Formula  System  Theory  Remark  Result
polar orthorhombic HfO2 with both Sn substitution (6.25% of cation sites) and uncompensated O-site vacancies (1.56% of O sites)  stress-free, one quasi-random Hf30Sn2O63 cell  r2SCAN+rVV10  -  Bader charge of Sn (average) 2.03 e; Bader charge of Hf (average) 2.73 e; Bader charge of O (average) -1.36 e
antipolar o-HfO2 (Pbca) with Sn substituted at 3.12% of the cation sites  stress-free, one quasi-random Hf31SnO64 cell  r2SCAN+rVV10  -  Bader charge of Sn (average) 2.61 e; Bader charge of Hf (average) 2.73 e; Bader charge of O (average) -1.36 e
P42/nmc ZrO2 containing 3.12 cation% Sn and non-compensating O vacancies on 3.12% of the O sublattice  stress-free, one quasi-random Zr31SnO62 cell  r2SCAN+rVV10  -  Bader charge of Sn (average) 0.49 e; Bader charge of Zr (average) 2.68 e; Bader charge of O (average) -1.35 e
amorphous tin-zinc oxide with a cation ratio of Sn:Zn = 1:1  -  r2SCAN  a learned potential made the glass; not checked against measurements  average Bader charge on Sn atoms 2.54 e; average Bader charge on Zn atoms 1.33 e; average Bader charge on O atoms -1.29 e